Q: What does PBEsol give for the (001) face of orthorhombic BaIrAs2 (space group #63)?
A: The surface energy is 0.76 J m⁻².

Task: estimate the r²SCAN+rVV10 result for monoclinic ZrTi4MoO13 (space group #12).
Answer: mean atomic volume 12.0 Å^3/atom

Task: estimate the r2SCAN result for a neutral N vacancy in Zr15MoO6N18 (space group R3) (N-rich).
Answer: E_form 2.60 eV

Q: What does r2SCAN give for Ti8C2N5 (space group Immm)?
A: The K0 is 257 GPa.

Task: estimate the r2SCAN result for the (3-2-12) surface of Ti7C6N (space group R-3) (slab: large).
Answer: meta-GGA (r2SCAN) adsorption energy for *H -0.38 eV

Task: estimate the r2SCAN result for the (100) face of monoclinic Ag2TeO3 (space group #14).
Answer: E_vac − E_VBM 5.15 eV

Task: estimate the HSE06 result for monoclinic CuInGaO4 (space group #10).
Answer: calculated band gap 2.42 eV

Task: estimate the r²SCAN+rVV10 result for orthorhombic CaIn2S4 (space group #66).
Answer: K0 43 GPa

Q: What does r²SCAN+rVV10 give for orthorhombic Ga3Sb2As (space group #36)?
A: The magnetic moment is 0.00 μB/atom.

Q: What does rev-vdW-DF2 give for trigonal Cs2Th2As3 (space group #164)?
A: The crystal density is 5.81 g cm⁻³, the energy relative to competing phases is 72 meV per atom and the D(EF) is 0.38 per eV per atom.

Q: What does r2SCAN give for the (011) face of orthorhombic CaIrIn4 (space group #51)?
A: The work function is 3.17 eV.

Task: estimate the r2SCAN result for the (11-22) face of hexagonal Hf5CuSn3 (space group #193).
Answer: surface energy 1.64 J m⁻²